Zn-Ge co-doped h-BN-like AlN (25% Zn, 25% Ge of cation sites), constrained to be planar, zero stress, one Al₂₄Zn₁₂Ge₁₂N₄₈ special quasirandom structure (SQS) / r²SCAN+rVV10 (remark: not checked against measurements) / energy relative to the wurtzite phase 377.2 meV per formula unit
As dangling bond on an As–As pair whose other back-bonds go to two Ga, near the Al₂O₃/As-terminated GaAs(001) interface, 1.6 Å into the GaAs from interface 2, the lower As-terminated (001) face of GaAs against Al2O3, total charge 0, reaction: As-H + H′2 → As-H′ + HH′ / HISS (remark: one path at one site in one model; an end point may not be fully relaxed; the path dips below its end; not checked against measurements) / energy of the final state relative to the neutral passivated site alone and H2 in the gas 0.23 eV
wurtzite CdS, space group P6₃mc (No. 186), doped with Br at 2.78% of the S sites (5.5×10^20 cm^-3), periodic doping, neutral charge state, lattice vectors held at pristine r2SCAN+rVV10 values, SOC off / LAK on r²SCAN geometries (remark: not checked against measurements) / Fermi level above the conduction band edge (undoped host with as many electrons in rigid bands) 0.887 eV / density of states at the Fermi level (undoped host with as many electrons in rigid bands) 1.3e+21 per eV per cm³
*CCCH₂CH₂CHO + *O → *CCCH₂CH₂CO + *OH on Ir(100) / RPBE//rev-vdW-DF2 (remark: not checked against measurements) / reaction energy (each species adsorbed separately) -0.82 eV
a-InGaZnO₄ obtained at a quenching rate of 270 K ps⁻¹, O atom (of a hydroxyl; neighbours Zn at 2.03 Å (which has 4 O), Zn at 2.07 Å (4 O), In at 2.33 Å (6 O); H at 0.965 Å; 0.97 Å from the defect) at interstitial H (charge +1; as a hydroxyl; nearest metals Zn at 2.6 Å, Zn at 2.6 Å, Zn at 2.7 Å, In at 2.9 Å and Ga at 3.1 Å), 1 eV broadening applied, energy calibrant: measured ZnO peak / r²SCAN with half a core hole (remark: not checked against measurements; a learned potential made the glass) / peak cross-section of the O K-edge absorption (1st of 5 peaks) 1.16 Mb / peak cross-section of the O K-edge absorption (2nd of 5 peaks) 1.13 Mb / peak cross-section of the O K-edge absorption (3rd of 5 peaks) 0.75 Mb / peak cross-section of the O K-edge absorption (4th of 5 peaks) 0.66 Mb / peak cross-section of the O K-edge absorption (5th of 5 peaks) 0.52 Mb
(Na, Nb) co-substituted perovskite SrTiO₃ (2 Na on Sr sites and 2 Nb on Ti sites per 8 formula units), single quasirandom supercell with P1 symmetry at zero stress / r²SCAN+rVV10 (remark: not checked against measurements; functionals give different space groups) / mean bond length of Nb 1.973 Å / shortest bond of Nb 1.938 Å / effective coordination number of Nb 5.9 / largest displacement of Nb from its ideal site 0.07 Å / largest displacement of O from its ideal site 0.41 Å
hydroxylated α-Al₂O₃(0001) (15.3 bridging OH/nm²), C atom (in C4H10AlO3; bonded to 2 H, O and C) of the adsorbed product of the step O-AlEt2* + O3 → O-AlEt(CH2CH2-OOOH)* (earlier: AlEt3 monomer binds at O-H and loses Et as C2H6), coverage = 0.73/nm2 / r²SCAN on r²SCAN+rVV10 geometries (remark: the product may have lower forms) / Bader charge of C (ground state) 0.38 e / Bader charge of C (with the core hole, counting its charge) -0.65 e / adsorbate's gain of Bader electrons with the core hole (which overstates the charge transfer) 0.11
tetragonal Ta₂Si (I4/mcm), freestanding 1.03 nm thick membrane with (100) surface orientation, made, 10 atomic planes, both outermost planes Si, [010] transport at 300 K / RPBE on rescaled r²SCAN geometries (remark: not checked against measurements) / ballistic conductance per width 3.71 G₀/nm / ballistic conductance per cross-sectional area 0.277 ×10¹⁵ S/m² / ratio to the bulk's ballistic conductance per area 0.692 / ratio to the bulk's conductivity (at the same constant relaxation time) 0.572
amorphous In-Zn oxide (In:Zn = 1:5), Zn atom (bonded to 3 O and 1 H; to 4 O without the defect; 1.68 Å from the defect) at an O vacancy with one H 4.0 Å away (charge -1; as H on metal; the missing O was bonded to 4 Zn; the metals nearest to the vacant site are In at 1.9 Å, Zn at 2.0 Å, Zn at 2.0 Å, Zn at 2.0 Å and In at 3.2 Å) / r²SCAN (remark: not checked against measurements; a learned potential made the glass; it may ionize in a larger cell; metals trap two of the electrons, and in HSE06 such forms are almost never as stable as charge +1; without the cell's charged background, about 0.2 eV higher per unit of positive charge; with the core hole its sign may differ) / initial-state Zn 1s binding-energy shift (relative to its element's mean in the defect-free film) 0.33 eV / initial-state Zn 1s binding-energy shift (relative to the same atom without the defect) 0.49 eV
ordered Hf₀.₅Zr₀.₅O₂ (Pc), missing Zr atom next to Ta substituting for Hf, polar orthorhombic phase, Hf and Zr in alternate (001) planes, charge -3, atom: Ta with 7 O at 1.83 to 2.24 Å, part of the defect / r²SCAN / Bader charge of Ta (ground state) 2.90 e
clean (101̄0) facet of AlN, ordered monolayer of the carboxylic acid C3H6O2 (R-COOH → RCOO* + H*, R = ethyl, H* on a surface anion), molecules packed at 2.59 per nm², 2 to a cell / r²SCAN+rVV10 on rev-vdW-DF2 geometries (remark: not checked against measurements) / reaction energy per molecule (from the uncoated surface and the gas, negative if favourable) -4.95 eV
saddle point for O migration into the Pd(111) surface, O overlayer of 10.1 nm⁻² (6/cell), least-bound adatom between its lowest-energy sites at depth ≤ 2.15 Å and at 2.15–4.3 Å, the rest remaining on the surface / rev-vdW-DF2 (remark: the saddle leads to a state with another adatom moved) / height of O above the clean surface's top atoms -1.91 Å / distance from O to the nearest Pd 1.92 Å / distance from O to the nearest other O of the layer 3.85 Å / Bader charge of O -0.70 e
clean Ge(001)-2×1, reaction SbCl3(g) → SbCl2* + Cl* (dissociative adsorption; the two halves go to opposite ends of two neighbouring dimers) at whichever two nearby dimer atoms give the lowest path (bare Ge and bare Ge), 2.56 nm² cell / rev-vdW-DF2//r²SCAN+rVV10 (remark: not checked against measurements) / reaction energy (from the separated reactants to the product, at the best site found) -2.05 eV
hydroxylated monoclinic HfO2(-111), with 2.3 terminal OH, 2.3 bridging OH and 2.3 H2O per nm², recoil ejection of OH from the surface, surface-normal impulse toward the vacuum on all of OH, linked to the slab by 1 O–Hf bond, its O located 0.56 Å below the uppermost atom, 1.31 nm² cell at 0 K / PBEsol on r²SCAN geometries (remark: not checked against measurements) / frozen-atom removal energy (to take neutral OH far away with every atom frozen) 6.32 eV
aqueous Ge–H oxidation reaction between CH3C(O)OOH and the Ge(GeH₃)F₂-H cluster model of Ge, explicit solvation by 3 extra waters, 1 molar etchant, oxidation in more than one elementary step / LC-ωPBE-D3(BJ)/SMD//B3LYP-D4 (remark: this method missed its lab check; in ωB97M-V/SMD it lies below a neighboring minimum, so is no barrier from that side) / Gibbs energy of the first transition state relative to the separated reactants (Ge-O forms and H transfer, 25 °C) 35.5 kJ/mol
Ru occupying Mo sites at a symmetric tilt boundary in C11b MoSi₂ (boundary plane (112), tilt axis [11̄0]), areal solute density 1.22 atoms/nm² / PBEsol + Landauer transport (remark: the same calculation in r2SCAN missed its lab check on pure metals' clean boundaries; the functionals differ widely on the added resistance; may not be converged; sensitive to the cell, as the crystal has few channels) / specific resistance added to the clean boundary's 1.3 fΩ m² / specific resistance 15.0 fΩ m² / mean electron reflection probability 68.4 % / Landauer conductance per area 0.04557 ×10¹⁵ S/m²
gaseous Ga(CNtBu)(tBu)3, from the crystal with space group P21/c, 8 formula units per primitive cell / rev-vdW-DF2 / dipole moment 7.61 D / mean Ga-C bond length 2.070 Å
ZrSiO4 (I41/amd), La on Zr's site next to interstitial H, charge +1, spin 1/2, about C1 symmetry, nucleus: H with 1 O at 0.99 Å, part of the defect, 5.44 Å from the atom with the most spin / PBEsol on HSE06 geometries (remark: this charge is never the stable one) / isotropic ¹H hyperfine coupling a 0.09 MHz / axial ¹H hyperfine coupling b (A∥ = a + 2b) 0.35 MHz / net spin on the atom (in its Voronoi cell) 0.000 electrons
a-Ga-Zn-O (cation ratio Ga:Zn = 1:1), O atom (bonded to 2 Ga and 1 Zn; 3.61 Å from the defect) at interstitial H (charge +1; as a hydroxyl; nearest metals Ga at 2.3 Å, Zn at 2.4 Å, Zn at 2.5 Å, Ga at 2.7 Å and Ga at 2.8 Å) / r²SCAN (remark: not checked against measurements; a learned potential made the glass; without the cell's charged background, about 0.2 eV higher per unit of positive charge; with the core hole its sign may differ) / initial-state O 1s binding-energy shift (relative to its element's mean in the defect-free film) -0.12 eV / initial-state O 1s binding-energy shift (relative to the same atom without the defect) 0.20 eV
PbF₂ (β polymorph), (111) surface, reaction Pb* + 2 F* + 2 CH3OH(g) → Pb vacancy + Pb(OCH3)2(g) + 2 HF(g) at a top Pb atom (originally bonded to 7 F), cell area 1.35 nm² / ωB97M-V//r²SCAN+rVV10 (remark: r2SCAN+rVV10 missed its lab check on which materials etch; may include a rearrangement of the surface; the vacancy's form may be peculiar to r2SCAN+rVV10) / overall reaction energy per atom removed 3.94 eV
a shorted capacitor of polar (Pca21) Hf0.5Zr0.5O2 (001) between RuAl(110) electrodes, 8 cation planes thick, ordered alloy, CsCl-type RuAl strained to fit the film, abrupt single-domain model, polarization counted from cubic fluorite, with 1/2 H added for each outermost cation at its top interface, polarized toward the top interface / PBEsol on r²SCAN+rVV10 geometries (remark: the same calculation in HSE06 missed its lab check) / electron barrier (interface that the polarization points away from) 1.40 eV / electron barrier (interface that the polarization points toward) 1.67 eV / hole barrier (interface that the polarization points away from) 2.65 eV / hole barrier (interface that the polarization points toward) 2.38 eV
Al(EtCp)I2 adsorbed on Al-terminated Ni2Al3(10-11) / r²SCAN+rVV10//rev-vdW-DF2 (remark: the same calculation in rev-vdW-DF2 missed its lab check; an adsorbate's ring lies on the surface, and has nearly left its metal; some starts fell apart, so it may be short-lived) / adsorption energy (negative if bound) -2.86 eV / formation energy (against Al(s), CH4(g), HI(g) and H2(g)) 2.80 eV
orthorhombic CoYSi₂ (Cmcm) / PBEsol + Boltzmann transport (remark: the same calculation in r2SCAN missed its lab check) / phonon-limited resistivity at 295 K (along a) 20.4 μΩ cm / phonon-limited resistivity at 295 K (along b) 70.1 μΩ cm / phonon-limited resistivity at 295 K (along c) 15.3 μΩ cm / phonon-limited resistivity at 295 K (averaged over directions) 23.3 μΩ cm
the reaction Si3H8* → SiH3SiHSiH3* + H* on Si-terminated MnP-type RhSi(011) (axes b < a < c) precovered with 12.6 Si per nm², 1.58 nm² cell / harmonic transition-state theory on optB88-vdW//rev-vdW-DF2 (remark: the same calculation in rev-vdW-DF2 missed its lab check on clean surfaces' barriers; the search may have missed a lower arrangement of the layer) / log10 of the forward rate constant in s⁻¹ (200 °C) 9.3 / log10 of the forward rate constant in s⁻¹ (300 °C) 9.7 / log10 of the forward rate constant in s⁻¹ (400 °C) 10.0 / log10 of the backward rate constant in s⁻¹ (300 °C, per site at unit coverages) 3.5 / log10 of the reaction probability per collision from the gas (300 °C) -1.0